Calculated properties

[CHGNet 0.3.0 (machine-learned potential)] PbSe, sheet: mean in-plane Young's modulus of the sheet = 12.74 N/m
[MACE-MPA-0 (machine-learned potential)] ZnSnO2, 2D sheet: mean in-plane Young's modulus of the sheet = 38.38 N/m